Calculated properties

## orthorhombic GeTe [Pnma], holes
HSE06 with spin–orbit coupling results
thermopower at 300 K for a doping level of 1e+18 cm⁻³: 416 μV K⁻¹
thermopower at 300 K for a doping level of 1e+19 cm⁻³: 225 μV K⁻¹
thermopower at 300 K for a doping level of 1e+20 cm⁻³: 81 μV K⁻¹
thermopower at 300 K for a doping level of 1e+21 cm⁻³: 26 μV K⁻¹

## monoclinic K₃MoO₃(PO₄) [C2/m], electrons
HSE06 with spin–orbit coupling results
remark: The electrons are so heavy that they may hop rather than move in bands, which the calculation assumes
thermopower at 300 K for a doping level of 1e+18 cm⁻³: -702 μV K⁻¹
thermopower at 300 K for a doping level of 1e+19 cm⁻³: -504 μV K⁻¹
thermopower at 300 K for a doping level of 1e+20 cm⁻³: -305 μV K⁻¹
thermopower at 300 K for a doping level of 1e+21 cm⁻³: -108 μV K⁻¹

## Sr3P6O6N8 [P-3], electrons
HSE06 with spin–orbit coupling results
thermopower at 300 K for a doping level of 1e+18 cm⁻³: -441 μV K⁻¹
thermopower at 300 K for a doping level of 1e+19 cm⁻³: -248 μV K⁻¹
thermopower at 300 K for a doping level of 1e+20 cm⁻³: -92 μV K⁻¹
thermopower at 300 K for a doping level of 1e+21 cm⁻³: -53 μV K⁻¹

## monoclinic Na₂MgSi₅O₁₂ [P2/c], electrons
r2SCAN with spin–orbit coupling results
thermopower at 300 K for a doping level of 1e+18 cm⁻³: -390 μV K⁻¹
thermopower at 300 K for a doping level of 1e+19 cm⁻³: -200 μV K⁻¹
thermopower at 300 K for a doping level of 1e+20 cm⁻³: -60 μV K⁻¹

## tetragonal Ga₂SbS₄ [P4/nnc], holes
r2SCAN with spin–orbit coupling results
thermopower at 300 K for a doping level of 1e+18 cm⁻³: 656 μV K⁻¹
thermopower at 300 K for a doping level of 1e+19 cm⁻³: 458 μV K⁻¹
thermopower at 300 K for a doping level of 1e+20 cm⁻³: 264 μV K⁻¹
thermopower at 300 K for a doping level of 1e+21 cm⁻³: 97 μV K⁻¹

## hexagonal ScAlCO [P6₃mc], electrons
HSE06 with spin–orbit coupling results
thermopower at 300 K for a doping level of 1e+18 cm⁻³: -576 μV K⁻¹
thermopower at 300 K for a doping level of 1e+19 cm⁻³: -378 μV K⁻¹
thermopower at 300 K for a doping level of 1e+20 cm⁻³: -192 μV K⁻¹
thermopower at 300 K for a doping level of 1e+21 cm⁻³: -70 μV K⁻¹

## YLF (LiYF₄), electrons
r2SCAN with spin–orbit coupling results
remark: The electrons are so heavy that they may hop rather than move in bands, which the calculation assumes
thermopower at 300 K for a doping level of 1e+18 cm⁻³: -827 μV K⁻¹
thermopower at 300 K for a doping level of 1e+19 cm⁻³: -629 μV K⁻¹
thermopower at 300 K for a doping level of 1e+20 cm⁻³: -431 μV K⁻¹
thermopower at 300 K for a doping level of 1e+21 cm⁻³: -233 μV K⁻¹

## tetragonal MgAs₂ [I4₁22], holes
r2SCAN with spin–orbit coupling results
thermopower at 300 K for a doping level of 1e+18 cm⁻³: 384 μV K⁻¹
thermopower at 300 K for a doping level of 1e+19 cm⁻³: 197 μV K⁻¹
thermopower at 300 K for a doping level of 1e+20 cm⁻³: 68 μV K⁻¹
thermopower at 300 K for a doping level of 1e+21 cm⁻³: 49 μV K⁻¹

## cubic TiIrZnAl [F4̄3m], holes
HSE06 with spin–orbit coupling results
thermopower at 300 K for a doping level of 1e+18 cm⁻³: 577 μV K⁻¹
thermopower at 300 K for a doping level of 1e+19 cm⁻³: 380 μV K⁻¹
thermopower at 300 K for a doping level of 1e+20 cm⁻³: 198 μV K⁻¹
thermopower at 300 K for a doping level of 1e+21 cm⁻³: 88 μV K⁻¹

## monoclinic GaAl₂P₃ [Cc], holes
r2SCAN with spin–orbit coupling results
thermopower at 300 K for a doping level of 1e+18 cm⁻³: 568 μV K⁻¹
thermopower at 300 K for a doping level of 1e+19 cm⁻³: 372 μV K⁻¹
thermopower at 300 K for a doping level of 1e+20 cm⁻³: 189 μV K⁻¹
thermopower at 300 K for a doping level of 1e+21 cm⁻³: 57 μV K⁻¹

## zircon-type DyAsO₄, electrons
r2SCAN with spin–orbit coupling results
thermopower at 300 K for a doping level of 1e+18 cm⁻³: -393 μV K⁻¹
thermopower at 300 K for a doping level of 1e+19 cm⁻³: -204 μV K⁻¹
thermopower at 300 K for a doping level of 1e+20 cm⁻³: -64 μV K⁻¹

## tetragonal Zr₂NiRuSb₂ [I4̄2d], holes
r2SCAN with spin–orbit coupling results
remark: The undoped crystal's own electrons and holes change the coefficient by 10 μV/K or more up to 10¹⁸ per cm³ at 600 K and up to 10¹⁹ at 900 K, and the second set's often at heavier doping and lower temperature too. Those values, of which some even have their sign reversed, hang on the gap, and on giving electrons and holes the same relaxation time. HSE06 gives these bands a gap of 0.83 eV
thermopower at 300 K for a doping level of 1e+18 cm⁻³: 458 μV K⁻¹
thermopower at 300 K for a doping level of 1e+19 cm⁻³: 269 μV K⁻¹
thermopower at 300 K for a doping level of 1e+20 cm⁻³: 137 μV K⁻¹
thermopower at 300 K for a doping level of 1e+21 cm⁻³: 107 μV K⁻¹

## monoclinic CuAu₂InO₆ [C2/c], holes
r2SCAN with spin–orbit coupling results
remark: The undoped crystal's own electrons and holes change the coefficient by 10 μV/K or more up to 10¹⁹ per cm³ at 600 K and up to 10²⁰ at 900 K, and the second set's often at heavier doping and lower temperature too. Those values, of which some even have their sign reversed, hang on the gap, and on giving electrons and holes the same relaxation time. r2SCAN usually makes a gap too narrow. HSE06 gives these bands a gap of 1.81 eV; The holes are so heavy that they may hop rather than move in bands, which the calculation assumes
thermopower at 300 K for a doping level of 1e+18 cm⁻³: 751 μV K⁻¹
thermopower at 300 K for a doping level of 1e+19 cm⁻³: 552 μV K⁻¹
thermopower at 300 K for a doping level of 1e+20 cm⁻³: 354 μV K⁻¹
thermopower at 300 K for a doping level of 1e+21 cm⁻³: 158 μV K⁻¹

## α-Na₂UO₄, electrons
r2SCAN with spin–orbit coupling results
remark: The electrons are so heavy that they may hop rather than move in bands, which the calculation assumes
thermopower at 300 K for a doping level of 1e+18 cm⁻³: -797 μV K⁻¹
thermopower at 300 K for a doping level of 1e+19 cm⁻³: -599 μV K⁻¹
thermopower at 300 K for a doping level of 1e+20 cm⁻³: -400 μV K⁻¹
thermopower at 300 K for a doping level of 1e+21 cm⁻³: -199 μV K⁻¹

## monoclinic Pb₂CdO₂Cl₂ [C2/m], holes
r2SCAN with spin–orbit coupling results
thermopower at 300 K for a doping level of 1e+18 cm⁻³: 544 μV K⁻¹
thermopower at 300 K for a doping level of 1e+19 cm⁻³: 348 μV K⁻¹
thermopower at 300 K for a doping level of 1e+20 cm⁻³: 168 μV K⁻¹
thermopower at 300 K for a doping level of 1e+21 cm⁻³: 71 μV K⁻¹

## triclinic CuC₃N₃H₄Br [P1̄], holes
r2SCAN with spin–orbit coupling results
remark: The holes are so heavy that they may hop rather than move in bands, which the calculation assumes
thermopower at 300 K for a doping level of 1e+18 cm⁻³: 768 μV K⁻¹
thermopower at 300 K for a doping level of 1e+19 cm⁻³: 570 μV K⁻¹
thermopower at 300 K for a doping level of 1e+20 cm⁻³: 372 μV K⁻¹
thermopower at 300 K for a doping level of 1e+21 cm⁻³: 170 μV K⁻¹